First-principles data

orthorhombic intermetallic Zr2IrNi (Amm2), in the Zr2CoNi lattice
functional: GAM
DOS near EF (about ±0.2 eV): 0.809 states/eV per atom
⟨vF⟩: 2.796 10⁵ m/s

monoclinic ordered CdS0.75Te0.125Se0.125 (Pm)
functional: r2SCAN
V/N: 27 Å^3/atom

trigonal scandium gallium aluminum nitride (ScGaAlN3) (P3m1), under +5.4% shear between [0001] and [11-20]
functional: PBEsol
εs: 52

tetragonal ordered Ag2Te0.5S2.5 (I4/m), pressurized to 2.5 GPa
functional: r2SCAN
V/N: 19 Å^3/atom

PbMoF6 (P312), +1.5% uniaxial strain along [0001]
functional: LAK
magnetic moment: 0.2 μ_B/atom

orthorhombic fluorine (Fmmm), pressurized to 2 GPa
functional: HSE06+D3
calculated VBM–CBM gap: 5.6 eV

tetragonal intermetallic NbRu5CoAl5 (I-4m2)
functional: PET-OMat-S (machine-learned potential)
V/N: 14 Å^3/atom

tetragonal OSe3Sr4 (P4/mmm)
functional: SevenNet-0 (machine-learned potential)
lowest zone-center optical phonon frequency (negative if imaginary): -136.6 cm-1

tetragonal intermetallic MnCoZn2 (I4/mmm)
functional: mBEEF
magnetic moment: 1.2 μ_B/atom

CrFeH (Pmma), +0.75% biaxial strain in the (100) plane
functional: HSE06
DOS near EF (about ±0.2 eV): 0.497 states/eV per atom

trigonal As6BiK3Se12 (P-3)
functional: PBEsol
orientationally averaged effective hole mass (harmonic average): 1.424 m_e

Tl2RbAsF6 (Fm-3m), on the lattice of Cs2RbAsF6
functional: GW (G0W0@PBEsol)
power reflection coefficient at 589 nm: 6.288 %
n(589 nm): 1.669
imaginary refractive index (589 nm): 0.000
n(193 nm): 2.023
imaginary refractive index (193 nm): 0.056

InAl3P2SbAs (Cm), +2% biaxial strain in the (100) plane, other dimensions held
functional: MN12-SX
calculated Eg (direct): 1.180 eV

monoclinic C6H6S6 (P2_1/c), +0.8% strain applied along the [010] axis
functional: LDA
orientationally averaged effective hole mass (harmonic average): 3.839 m_e

Ga3AlAs4 (P3m1)
functional: r2SCAN
V/N: 23 Å^3/atom

monoclinic S2SeSn3 (C2/c)
functional: PET-OMAD-S (machine-learned potential)
formation enthalpy: -0.5 eV per atom

monoclinic manganese chromium boride (MnCrB8) (P2/m)
functional: HSE06
V/N: 7 Å^3/atom

cubic intermetallic WCo2Al (Fm-3m), in the TaCo2Al lattice
functional: LDA
magnetic moment: 0.4 μ_B/atom

trigonal ordered WTiS1.5Te2.5 (P3m1)
functional: r2SCAN+rVV10
ρ_calc: 7.098 g cm⁻³
average nearest-neighbour interatomic distance: 2.591 angstrom
a-axis length: 3.466 angstrom
unit-cell parameter c: 26.93 angstrom
avg. NN distance at the W site (6 neighbors): 2.593 angstrom

orthorhombic Ag2S2SnTe (Cmc2_1)
functional: HSE06
calculated Eg (direct): 1.197 eV

orthorhombic hafnium ruthenium germanide (HfRuGe) (Pnma), +0.5% biaxial strain parallel to (100)
functional: SevenNet-l3i5 (machine-learned potential)
V/N: 17 Å^3/atom

MgCrSi4O10 (P4/ncc)
functional: PBEsol+SOC
magnetic moment: 0.2 μ_B/atom

hexagonal BaHITe (P6_3mc)
functional: LDA
remark: doubtful: it relaxed to a cell whose proportions differ from the given one's by over 8%
stiffness matrix element C44: 11.29 GPa

La2CoAuC (P4/mmm)
functional: PBEsol+DMFT
max. long-lived d moment (PM state): 0.192 μ_B
largest instantaneous d-shell moment m_inst: 1.504 μ_B
quasiparticle mass renormalization: 1.185